reaction Rh(acac)* → Rh* + acac* on Rh(211), acac: acetylacetonate by rev-vdW-DF2 (remark: this method puts whole depositions too far uphill) => surface reaction energy ΔE, each adsorbate in its own cell 0.02 eV
fragmentation of adsorbed Al(CH3)2F into Al(CH3)F and CH3 adspecies on Al-terminated RuAl(100) by optB88-vdW//rev-vdW-DF2 (remark: this method puts whole depositions too far uphill) => surface reaction energy ΔE, each adsorbate in its own cell 0.43 eV